First-principles data

When the reaction O-InEt2* + O3 → O-InEt(OOOEt)* (oxidant's insertion; following O-H* + InEt3 → O-InEt2* + C2H6; the grafted In is bonded to one O and one OH of the surface) on hydroxylated α-cristobalite SiO2(101) with 4.9 single silanols per nm² (surface supercell of 1.63 nm²) is calculated with transition-state theory on ωB97M-V//r²SCAN+rVV10 (remark: not checked against measurements; an electron probably moves on adsorption; its electronic state is in doubt; one determinant describes ozone poorly; the surface has already gained unpaired spins), the log10 of the rate coefficient in s⁻¹ for crossing the barrier out of the adsorbed state at 100 °C is 8.7, the log10 of the rate coefficient in s⁻¹ for crossing the barrier out of the adsorbed state at 200 °C is 9.4, the log10 of the rate coefficient in s⁻¹ for crossing the barrier out of the adsorbed state at 300 °C is 9.9 and the log10 of the rate coefficient in s⁻¹ for crossing the barrier out of the adsorbed state at 400 °C is 10.3.